DFT results

According to HSE06+D3, monoclinic Cd6(OH)S5Cl (P21/m, monoclinic) has a net moment of 0.0 μB/atom.
According to a hydrogen-like model (on r²SCAN+rVV10's band mass), a hydrogen interstitial defect (H_i) in triclinic Na2Sn3O7 (P-1, triclinic) (remark: a hydrogen-like estimate) has an interstitial hydrogen's donor level below the conduction-band bottom, by DD-RSH-CAM of 0.10 eV and a defect's deepest level by DD-RSH-CAM, from the nearer band edge of 0.10 eV.
At the DFT-r2SCAN level, hexagonal BaCa2H6 (P-62m, hexagonal) shows a volume of 14 Å³/atom.
According to DFT-r2SCAN, the cubic BaPdSi(210) surface (P213, cubic) has a surface energy of 0.9 J/m2.
At the r²SCAN+U+rVV10 level, PbTiO3 (R-3) shows a bulk modulus of 47 GPa. Measurements on PbTiO3 (tetragonal perovskite, P4mm) find a bulk modulus of 88 GPa (single crystal, Brillouin light scattering).
At the DFT-r2SCAN level, the (115) surface of Mg2Pt7Au (P4/mmm) shows a surface energy of 1.5 J/m2.
According to GW (G0W0@r²SCAN), K3Zn4InF12 (Im-3m) (start: r²SCAN) has a calculated band gap of 7.0 eV.
At the DFT-r2SCAN level, Th2Nb2C3 (C2/m) shows an energy of formation of -0.5 eV/atom.